{"compound": "zirconium titanate (ZrTiO4)", "space_group": "Pmma", "system": "under uniaxial strain of -0.75% in the [010] direction", "method": "PBEsol", "average volume per atom [Å3/atom]": 12.7}
{"compound": "Ga2TeSe", "system": "free-standing 2D crystal, uniaxial ε = +1.5% along the shortest lattice translation", "method": "PBE", "remark": "doubtful", "electron affinity [eV]": 4.43}
{"compound": "AuCuSn8", "space_group": "C222", "system": "-3.6% biaxial strain in the (100) plane", "method": "PBE", "average volume per atom [Å3/atom]": 24.4}
{"compound": "HZO (HfZrO4)", "space_group": "Pc", "method": "GLLB-SC", "computed energy band gap [eV]": 7.11}
{"compound": "MnAsTe3", "space_group": "C2/m", "method": "LDA", "average volume per atom [Å3/atom]": 26.3}
{"compound": "Mg2Bi2O7", "space_group": "C2/m", "method": "HSE06@PBE", "computed E_g^dir [eV]": 1.925}
{"compound": "Ta2NbCo9", "space_group": "P4/mmm", "system": "under an applied pressure of 10 GPa", "method": "r²SCAN", "electronic DOS in a window of about ±0.4 eV centered on the Fermi energy [states/eV per atom]": 0.919}
{"compound": "Cu2AgSn", "space_group": "Fm-3m", "method": "SevenNet-l3i5 (machine-learned potential)", "remark": "without LO-TO splitting", "maximum zone-center phonon frequency (no LO-TO splitting) [cm-1]": 143}
{"compound": "LiNb2VO8", "space_group": "Pmmn", "method": "r²SCAN", "magnetic moment per atom [Bohr magnetons per atom]": 0.00}
{"compound": "NiAgIn3", "space_group": "P3m1", "system": "under biaxial strain of +1% in the (10-10) plane", "method": "PET-MAD-S 1.6 (machine-learned potential)", "average volume per atom [Å3/atom]": 20.0}
{"compound": "Ni5Au3", "space_group": "I4/mmm", "system": "-3% (110) biaxial strain, out-of-plane dimension fixed", "method": "PBE", "average nearest-neighbor distance ⟨d_NN⟩ [Å]": 2.575, "minimum first-shell coordination distance d_min of Ni [Å]": 2.575, "distance from Ni to its farthest first-shell neighbor [Å]": 2.694}
{"compound": "Pb2SnTiO6", "space_group": "I4mm", "method": "MACE-MPA-0 (machine-learned potential)", "G_H [GPa]": 17.56, "Hill-averaged Young's modulus [GPa]": 48.93, "C11 [GPa]": 204.4, "C12 [GPa]": 48.56, "C13 [GPa]": 47.46, "C33 [GPa]": 74.03}